interstitial H near the interface of amorphous Al2O3 on ZnO(11-20), 4.2 Å deep in the amorphous Al2O3 measured from interface #2, number of bonds: 1 to O for charge +1 e, 1 to Al for charge -1 e
functional: HISS
remark: one site in one model; one charge is only metastable; includes a wider rearrangement of the stack; not converged with the cell's size; the same calculation in HSE06 missed its lab check
thermodynamic charge-state transition energy (+1/-1) from the valence band top of ZnO: 4.30 eV